Simulation summary

Crystal; Symmetry; System; experiment; Theory; Remark; Result
In4S4TeSe; P1; -; -; SCAN; -; cell volume per atom 24.4 Å3/atom
AlCu2InO4; P-3m1; (11-20)-oriented surface, 7.8 Å thick; -; LDA; -; ionization energy 4.98 eV
ordered Sn1.5Ge1.5N4; R-3m; neutral N self-interstitial (N_i), 28-site supercell; -; GGA-PBEsol; doubtful: the moment doesn't fit the electron count, so bands are partly filled on this k-mesh; "total spin magnetic moment of the cell 0.727 μB; maximum atom-resolved spin moment 0.280 μB"
LaRu2P2; I4/mmm; Te-for-P substitution (Te_P), site fraction 1/10; -; r²SCAN; -; substitution energy E_sub 1.71 eV
4H-silicon carbide; -; -; SiC (cubic, F-43m): smallest direct gap = 6.0 eV (300 K); SCAN; -; calculated direct band gap 3.781 eV
RuFe; Pm-3m; (110)-oriented surface, 6.3 Å thick; -; GGA-PBE; -; work function Φ 4.86 eV
ordered W0.5Mo0.5Te2; Pm; -; -; optB88-vdW; doubtful: it includes the strain energy of another functional's geometry; formation energy per atom -0.06 eV atom⁻¹
CaPd2As2; I4/mmm; (100)-oriented surface, 4.3 Å thick; -; GGA-PBEsol; -; work function Φ 4.23 eV
Hf3ZrSi4Se2S2; I4mm; -; -; PET-OMAD-S (machine-learned potential); -; "transverse wave speed cT in a polycrystalline solid 3.178 km s⁻¹; θD from elastic constants 407.9 K"
TiNbGe2Si2; C2; (100)-oriented surface, 6.4 Å thick; -; GGA-PBE; -; "average distance from each atom to its closest neighbor 2.588 Å; slab thickness between the outermost nuclei 4.710 Å; shortest interatomic distance 2.522 Å"
GeSi2C2Sn; P3m1; -; -; SevenNet-0 (machine-learned potential); without LO-TO splitting; highest optical phonon frequency at Γ 733 cm⁻¹
Zn2BiSbN4; I-4m2; -; -; GGA-PBEsol; -; cell volume per atom 12.2 Å3/atom